DFT results

crystal & symmetry & functional & result \\
\hline
Ca2MgF6 & I4/mmm & WC & elastic constant C44 -585.6 GPa \\
AsBGa3N3 & #156 & MACE-MPA-0 (machine-learned potential) & elastic constant C44 60.21 GPa; Poisson's ratio (Voigt–Reuss–Hill average) 0.245; empirical-model Hv 11.03 GPa; polycrystalline longitudinal sound velocity 6.184 km/s; transverse acoustic velocity v_T in polycrystalline form 3.593 km/s; Θ_D (elastic) 513.3 K \\
BeCd4SeTe4 & #160 & PET-OMAD-S+D3(BJ) (machine-learned potential) & elastic constant C44 13.09 GPa; Poisson's ratio (Voigt–Reuss–Hill average) 0.360; polycrystalline longitudinal sound velocity 3.418 km/s; transverse acoustic velocity v_T in polycrystalline form 1.599 km/s; Θ_D (elastic) 173.7 K \\
Au6Pd & P4/mmm & SevenNet-l3i5 (machine-learned potential) & elastic constant C44 36.82 GPa; Poisson's ratio (Voigt–Reuss–Hill average) 0.409; polycrystalline longitudinal sound velocity 3.153 km/s; transverse acoustic velocity v_T in polycrystalline form 1.239 km/s; Θ_D (elastic) 156.1 K \\
Hg6S3Se2Te & #160 & DFT (PBEsol) & elastic constant C44 11.85 GPa; Poisson's ratio (Voigt–Reuss–Hill average) 0.377; polycrystalline longitudinal sound velocity 3.014 km/s; transverse acoustic velocity v_T in polycrystalline form 1.341 km/s; Θ_D (elastic) 148.5 K \\
Ca4GeSe5 & I4 & PET-OMAD-S (machine-learned potential) & elastic constant C44 21.40 GPa; Poisson's ratio (Voigt–Reuss–Hill average) 0.233; polycrystalline longitudinal sound velocity 4.594 km/s; transverse acoustic velocity v_T in polycrystalline form 2.709 km/s; Θ_D (elastic) 306.5 K \\
CdHg2Zn3S6 & P3m1 & PET-MAD-S 1.6+D3(BJ) (machine-learned potential) & elastic constant C44 17.05 GPa; Poisson's ratio (Voigt–Reuss–Hill average) 0.359; polycrystalline longitudinal sound velocity 4.093 km/s; transverse acoustic velocity v_T in polycrystalline form 1.917 km/s; Θ_D (elastic) 228.7 K \\
GaKPo2 & #140 & DFT (PBEsol) & elastic constant C44 10.15 GPa; Poisson's ratio (Voigt–Reuss–Hill average) 0.258; polycrystalline longitudinal sound velocity 2.278 km/s; transverse acoustic velocity v_T in polycrystalline form 1.302 km/s; Θ_D (elastic) 134.0 K \\
K5PS & P4/mmm & PET-OMat-S (machine-learned potential) & elastic constant C44 12.19 GPa; Poisson's ratio (Voigt–Reuss–Hill average) 0.241; polycrystalline longitudinal sound velocity 4.017 km/s; transverse acoustic velocity v_T in polycrystalline form 2.345 km/s; Θ_D (elastic) 240.8 K \\
CaSe2Sn & #166 & PET-OMAD-S (machine-learned potential) & elastic constant C44 43.16 GPa; Poisson's ratio (Voigt–Reuss–Hill average) 0.266; polycrystalline longitudinal sound velocity 4.220 km/s; transverse acoustic velocity v_T in polycrystalline form 2.382 km/s; Θ_D (elastic) 265.4 K \\
AgSc3As2Se2 & P-4m2 & SevenNet-l3i5 (machine-learned potential) & elastic constant C44 10.02 GPa; Poisson's ratio (Voigt–Reuss–Hill average) 0.412; polycrystalline longitudinal sound velocity 3.709 km/s; transverse acoustic velocity v_T in polycrystalline form 1.432 km/s; Θ_D (elastic) 157.9 K \\
AgGeZn & #216 & hybrid DFT (HSE06) & elastic constant C44 11.65 GPa; Poisson's ratio (Voigt–Reuss–Hill average) 0.474 \\